Simulation summary

(Fe₀.₁₂₅Ga₀.₈₇₅)₂O₃ in R3̄c, randomly substituted solid solution
functional: r²SCAN+U
mean nearest neighbour distances (Fe–O): 2.03 Å
mean nearest neighbour distances (Ga–O): 2.00 Å

Ag₂HgSnTe₃S in Cm, nitrogen-on-tellurium substitution (N_Te), site 4b at 0.12 0.24 0.73
functional: r²SCAN+rVV10 with HSE06 band edges
transition level above valence band (0/-1): 0.03 eV
transition level below conduction band (0/-1): 0.52 eV

Ca₂HfO₄ in Pbam, lithium-on-calcium substitution (Li_Ca), in the growth that favours it most
functional: r²SCAN with HSE06 band edges
formation energy with Fermi level in mid gap: 0.19 eV

Sr6Al7O16F in I-42d, (110) surface, ending in O (out of AlO) over half a plane of Al2O4, Al, O, SrO2, Al (out of AlO) and Sr, from the bulk band edges
functional: HSE06
ionization potential: 6.86 eV

ordered Mg₀.₅Cd₀.₅Se in P3m1, cadmium-on-selenium antisite (Cd_Se), site 1a at 0 0 0.63
functional: HSE06
transition level above valence band (+2/+1): 1.77 eV
transition level below conduction band (+2/+1): 0.59 eV
transition level above valence band (+1/0): 1.84 eV
transition level below conduction band (+1/0): 0.52 eV

MnFe₄B₂P in I4/mcm, (001) surface plane, a half layer of P termination above 2 Fe
functional: r2SCAN
outer atoms move out from slab middle (P): -0.09 Å

orthorhombic perovskite copper(II) selenite, neutral missing selenium atom (v_Se), Se-rich
functional: r2SCAN
defect formation energy: 4.56 eV

Zn2Sn2As3N in C2, Sn on Zn's site
functional: HSE06
remark: further charges may be stable
transition level above valence band (+2/+1): 0.27 eV
transition level below conduction band (+2/+1): 0.01 eV
transition level above valence band (+1/0): 0.28 eV
transition level below conduction band (+1/0): 0.00 eV

wurtzite magnesium selenide in P6₃mc, cerium-on-magnesium substitution (Ce_Mg)
functional: r²SCAN+rVV10 with HSE06 band edges
remark: further charges may be stable
emission width at 300 K (hole capture at charge 0): 0.32 eV

Mg3BiN in Pm-3m, N on Bi's site, in the growth that favours it most
functional: r²SCAN with HSE06 band edges
formation energy with Fermi level in mid gap: 2.79 eV

Dy₂OS₂ in P2₁/c, sulfur self-interstitial (Sᵢ), in the growth that favours it most
functional: r²SCAN with HSE06 band edges
remark: further charges may be stable
formation energy with Fermi level in mid gap: 1.46 eV

Ba₄MnGa₂S₆F₄ in Cmce, (001) surface plane, a half layer of F termination above Ga
functional: r2SCAN
moment within spheres of topmost atoms (Mn): 4.37 μB

La₄ZnIn₃ in P4/mmm, (001) surface plane, La termination above Zn
functional: r2SCAN
work function: 2.91 eV

AgPtF₅ in C2/c, (111̄) surface plane, Ag termination above F
functional: r2SCAN
surface energy: 0.25 J/m²

monoclinic lanthanum dititanate, fluorine-on-oxygen substitution (F_O), site 2a at 0.4 0.76 0.06, in the growth that favours it most
functional: r²SCAN with HSE06 band edges
remark: further charges may be stable
formation energy with Fermi level at valence band top (charge +1): -3.64 eV
formation energy with Fermi level at valence band top (charge 0): 0.35 eV

MgZnS2 in P-4m2, Eu on Zn's site, in the growth that favours it most
functional: r²SCAN with HSE06 band edges
formation energy with Fermi level at valence band top (charge +1): 0.16 eV
formation energy with Fermi level at valence band top (charge 0): 1.31 eV

manganese monogermanide in P2₁3, isolated Sc solute atom
functional: r2SCAN
remark: it replaces Mn; with a chemical potential of -0.31 eV for the replaced atom
heat of solution from its element: -0.97 eV

Sr₂(NO₃)(OH)₃ in P6̄2m, lithium-on-strontium substitution (Li_Sr)
functional: r²SCAN with HSE06 band edges
remark: further charges may be stable
emission width at 300 K (electron capture at charge 0): 0.77 eV

SnV2O6 in P-31m, (10-12) surface, ending in O over V, O and O
functional: r2SCAN
surface energy: 0.66 J/m²

YPd₂Ge₂ in I4/mmm, isolated As solute atom
functional: r2SCAN
remark: it replaces Ge
heat of solution at saturation: 0.83 eV
change of volume: 0.4 Å³ per solute atom

Mg2InPN4 in Pmn21, C on N's site, site 2a at 0 0.39 0.08, in equilibrium with the phases into which the crystal would decompose
functional: r²SCAN with HSE06 band edges
formation energy with Fermi level at valence band top (charge +1): 2.81 eV
formation energy with Fermi level at valence band top (charge 0): 3.55 eV
formation energy with Fermi level at valence band top (charge -1): 5.54 eV

Y3ScO6 in Ia-3, Y vacancy
functional: r²SCAN with HSE06 band edges
emission width at 300 K (electron capture at charge -2): 0.67 eV

Pb₂HgCrO₆ in P1̄, (011) surface plane, Pb (out of PbO) termination above O (out of PbO) and Hg
functional: r²SCAN+rVV10
tensile surface stress averaged over directions: 0.3 N/m

m-zirconium oxide, calcium–vacancy defect pair (Ca_Zr–v_O)
functional: r2SCAN
binding energy (positive if they attract) (Ca_Zr(-2) + v_O(+2) → Ca_Zr–v_O(0)): 1.45 eV
binding energy (positive if they attract) (Ca_Zr(-2) + v_O(+1) → Ca_Zr–v_O(-1)): 0.88 eV
binding energy (positive if they attract) (Ca_Zr(-2) + v_O(0) → Ca_Zr–v_O(-2)): 0.11 eV